Calculated properties

At the GGA-PBEsol level, the neutral Va(W) defect (site 3 of 4) in V5W11 (space group No. 123) (simulation box of 32 atoms) shows a density of states within about 0.4 eV of the Fermi energy of 0.670 states/eV per atom.
According to HSE12, Cd5Se2Te3 (space group No. 44) has a theoretical largest Eg near the Fermi energy of 1.613 eV and a theoretical HOMO-LUMO gap of 1.613 eV. Measurements on CdSe0.4Te0.6 (alloy) find a band gap of 1.32 eV (minimum of gap versus composition).
According to PET-OMAD-S (machine-learned potential), the Br(Te) defect in Pd5Ag2Te (space group No. 107) (substitution level 1/4) has a ΔE_sub of 1.69 eV.
According to r²SCAN, the neutral v(N) defect in Ga3NAs2 (space group No. 25) (simulation box of 24 atoms) has an average nearest-neighbor outward relaxation at the defect site of 0.063 Å and a max. displacement of host atoms of 0.645 Å.
According to GGA-PBEsol, the neutral Cd(Hg) defect in Cd3HgS3Se (space group No. 38) (simulation box of 32 atoms) has an average nearest-neighbor outward relaxation at the defect site of -0.018 Å and a max. displacement of host atoms of 0.019 Å.
At the r²SCAN level, FeCo5Al4 (space group No. 123) (remark: without LO-TO splitting) shows a highest optical phonon frequency at Γ of 419 cm^-1.
According to SevenNet-0 (machine-learned potential), the (010) surface of Pb3TeO4I2 (space group Amm2) (5.7 Å film) has a γ_surf of 0.28 J/m².
According to vdW-DF-cx, the (001) Ba3Sr surface (space group No. 63) (13.7-Å-thick slab) has a density of states within about 0.2 eV of the Fermi energy of 0.781 states/eV per atom.
According to GW (G0W0@PBEsol), the (0001) hexagonal LaH3O3 surface (3.8-Å-thick slab) (remark: doubtful) has a theoretical band gap of 7.26 eV.
At the GW (G0W0@r2SCAN) level, CaAl2O4 (space group No. 11) shows a theoretical largest Eg near the Fermi energy of 7.550 eV and a theoretical HOMO-LUMO gap of 7.550 eV.
At the PBEsol+D3(BJ) level, MgCu2SiS2TeSe (space group No. 8) shows a mixing enthalpy with respect to Fmm2 MgCu2SiS2Se2 and Fmm2 MgCu2SiS2Te2 of 2.080 meV per atom.
According to vdW-DF3-opt2, a (110) slab of lautite (CuAsS) (space group No. 62) (7.1-Å-thick slab) (remark: doubtful: it includes the strain energy of another functional's geometry) has a γ_surf of 0.72 J/m².
According to SG4, the (11-20) KBiSTe surface (space group No. 160) (4.3-Å-thick slab) has an ionization potential of 4.36 eV.
At the HISS level, the (100) Hg3Zn2Te5 surface (space group No. 119) (8.9-Å-thick slab) shows a theoretical band gap of 1.83 eV.
At the vdW-DF2 level, Mg4SeO3 (space group No. 221) shows a harmonic average of the effective mass of holes over crystal directions of 0.675 m₀, a Voigt–Reuss–Hill shear modulus of 71.81 GPa, a Hill-averaged Young's modulus of 173.7 GPa, a highest zone-center phonon frequency of the computed cell of 524.8 cm^-1, a median of the energy distribution of optical transitions of 8.211 eV and a Poisson's ratio from the Hill-averaged bulk and shear moduli of 0.209.
At the r2SCAN+SOC level, the (11-20) HfTa3C2As2 surface (space group No. 156) (6.6-Å-thick slab) shows a work function Φ of 4.20 eV.